Computed values

PET-OMat-S (machine-learned potential) gives GaInN2 (R-3m) a lowest optical phonon at the zone centre (negative if imaginary) of 117.9 cm⁻¹.
GGA-PBEsol predicts that YN (P6_3/mmc) (initial space group P63/mmc) (remark: doubtful: it includes the strain energy of another functional's geometry) has an energy relative to the rocksalt structure of 125.6 meV/atom.
GGA-PBEsol predicts that Mn2Co4GaSn (R-3m) has a computed band gap of 0.00 eV.
GGA-PBEsol predicts that C15 NbCr2 (Fd-3m) (-1.2% biaxial strain in the (001) plane) has a density of states within about 0.2 eV of the Fermi level of 1.083 states/eV per atom, an energy relative to the unstrained cell of 3.535 meV/atom and a mean in-plane stress, positive in tension of -3.547 GPa.
RPBE predicts that Ta2MoVC4 (C2/m) (ε_biax = -1% in the (001) plane) has a computed band gap of 0.00 eV.
GGA-PBE gives HfC (P6_3mc) a volume of 14.7 Å³/atom.
GGA-PBE predicts that KNaNb2O6 (R3m) (strained +3.6% in shear between [0001] and [1-100]) has a mean distance to the nearest neighbour of 2.026 Å, a shortest distance from Na to its first shell of neighbours of 2.532 Å and a longest distance from Na to its first shell of neighbours of 2.585 Å.
Measurements on Mn0.50Zn0.50 (alloy, β1, CsCl type, Pm-3m) find an ordered moment of 3.4 μB (for Mn, canted, total Mn moment, neutron diffraction). RPBE predicts that MnZn (Pm-3m) (remark: not the ground state) has a largest spin moment on one atom of 3.151 μB.